DFT results

HSE predicts that Na4AgI5 in R-3m, rhombohedral has a calculated direct gap E_g,dir of 3.709 eV.
HSE06+D3(BJ) predicts that C4H5NO4S in P-1 (-1% biaxial strain in the (100) plane) has a calculated direct gap E_g,dir of 4.906 eV.
r2SCAN+D3(BJ) predicts that C24H15NF6O8S8 in P-1, triclinic (remark: doubtful: the cell isn't fully relaxed) has a calculated direct gap E_g,dir of 0.428 eV.
r2SCANh predicts that Ag2ZnGa2S5 in Cm, monoclinic has a calculated direct gap E_g,dir of 1.632 eV.
HSEsol gives CsKCu2C4 in P4/mmm, tetragonal (under biaxial strain of +1.5% in the (001) plane) a calculated direct gap E_g,dir of 3.094 eV.
GGA-PBEsol predicts that Sr2TaNO3 in Immm, orthorhombic has a calculated direct gap E_g,dir of 0.571 eV.
HSE predicts that MgPbZn4Te6 in P3m1, trigonal (constrained to the MgHgZn4Te6 lattice) has a calculated direct gap E_g,dir of 1.544 eV.
DSH gives Sc3InGa2N6 in Amm2, orthorhombic a calculated direct gap E_g,dir of 2.230 eV.
DSH predicts that B2ClBr5 in Pm, monoclinic (at 1 GPa) has a calculated direct gap E_g,dir of 7.047 eV.
HSE gives Zn2Cd6S7Se in P3m1 a calculated direct gap E_g,dir of 1.739 eV and a median optical transition energy of 6.840 eV.
HSE gives Al2Ti2O7 in Fd-3m, cubic a calculated direct gap E_g,dir of 2.095 eV.
WC predicts that CaC2 in P4_2/mnm, tetragonal has a calculated direct gap E_g,dir of 2.482 eV.
DD-r2SCANH gives YGaO3 in Pm-3m, cubic a calculated direct gap E_g,dir of 5.687 eV.
optB88-vdW predicts that FeC6Ge2N6 in P-3, trigonal (constrained to the FeC6Sn2N6 lattice) has a calculated direct gap E_g,dir of 3.790 eV.
QSGW predicts that In2PbZrO6 in R3, rhombohedral (constrained to the Sc2PbZrO6 lattice) has a calculated direct gap E_g,dir of 5.099 eV and a median optical transition energy of 9.449 eV.
GGA-PBEsol predicts that SnPtS4 in Imma, orthorhombic has a calculated direct gap E_g,dir of 0.971 eV.
HSEsol gives LiZrCoSi in F-43m, cubic a calculated direct gap E_g,dir of 2.513 eV, a hole eff. mass (directional harmonic avg.) of 0.992 mₑ, a G_H of 104.1 GPa, an E_VRH of 258.1 GPa, a single-crystal elastic constant C11 of 292.0 GPa and a single-crystal elastic constant C12 of 102.2 GPa.
HSE gives MgHg2S3 in Cc, monoclinic a calculated direct gap E_g,dir of 1.639 eV.
DSH predicts that K2SnAs2 in Ibam, orthorhombic has a calculated direct gap E_g,dir of 2.107 eV.
HSE predicts that Cs2AuI3Br2 in P-1, triclinic has a calculated direct gap E_g,dir of 0.654 eV.
GW (G0W0@PBEsol) predicts that SnPt2S3Se3 in P3m1 has a calculated direct gap E_g,dir of 1.570 eV.
DD-r2SCANH predicts that CH3F2NOS in P-1 (at 0.5 GPa) has a calculated direct gap E_g,dir of 9.706 eV.
HSE gives rock-salt SnTe a calculated direct gap E_g,dir of 0.226 eV. In the lab, it shows a band gap of 0.18 eV (NaCl type, 300 K).
HSE gives Cu4Al2InBS8 in C2 (+0.5% biaxial strain in the (001) plane) a calculated direct gap E_g,dir of 2.656 eV.
HSE predicts that Zr3TiSe8 in Cmmm, orthorhombic (under uniaxial strain of +3% in the [010] direction) has a calculated direct gap E_g,dir of 0.601 eV, an E_strain of 8.544 meV/atom and a uniaxial normal stress (compression negative) of 3.572 GPa.
HSE predicts that KZnCoH6 in P312 has a calculated direct gap E_g,dir of 3.739 eV.
TASK predicts that RbInS2 in R-3m has a calculated direct gap E_g,dir of 3.518 eV.
r2SCAN50 predicts that CuAlS2 in R3m has a calculated direct gap E_g,dir of 5.722 eV and a median optical transition energy of 10.56 eV. Experimentally, CuAlS2 (I-42d) has a band gap of 3.4 eV.
HSEsol predicts that MgAl2O4 in R3m, rhombohedral has a calculated direct gap E_g,dir of 6.745 eV.
DSH gives Ca2SF2 in P-3m1, trigonal a calculated direct gap E_g,dir of 6.183 eV.
GW (G0W0@HSE06) gives MgCdZn4Se6 in P3m1, trigonal a calculated direct gap E_g,dir of 2.441 eV.
BLYP predicts that SrSi4O9 in C2, monoclinic has a calculated direct gap E_g,dir of 4.907 eV.